Calculated properties

Formula	Case	Theory	Remark	Result
baddeleyite-type HfO$_2$	Ti at the Hf position complexed with Si at the Hf position (Ti$_{\mathrm{Hf}}$–Si$_{\mathrm{Hf}}$), charge +1, spin 1/2, about C1 symmetry, nucleus: O with 3 Hf at 2.06 to 2.16 Å, 2.57 Å from the atom with the most spin	HSE	a lower, rearranged state exists	¹⁷O hyperfine coupling (A$_{xx}$ + A$_{yy}$ + A$_{zz}$)/3 -4.49 MHz; ¹⁷O dipolar hyperfine coupling T (A∥ = a$_{iso}$ + 2T) -2.18 MHz; ¹⁷O quadrupole coupling constant -1.03 MHz; nuclear quadrupole coupling asymmetry η 0.56; Voronoi spin population of the atom 0.011 electrons; s contribution to the site's PAW-sphere spin magnetisation 0.001 electrons
sapphire (Al$_2$O$_3$)	H interstitial complexed with Zn at the Al position (H$_{\mathrm{i}}$–Zn$_{\mathrm{Al}}$), charge -1, spin 1/2, about C3 symmetry, nucleus: O with 4 Al at 1.88 to 1.99 Å and 1 H at 2.04 Å, 2.04 Å from the atom with the most spin, mean of 3 alike	PBEsol on HSE06 geometries	this charge is never the stable one	¹⁷O hyperfine coupling (A$_{xx}$ + A$_{yy}$ + A$_{zz}$)/3 -36.1 MHz; ¹⁷O dipolar hyperfine coupling T (A∥ = a$_{iso}$ + 2T) -9.09 MHz; ¹⁷O quadrupole coupling constant 2.08 MHz; Voronoi spin population of the atom 0.053 electrons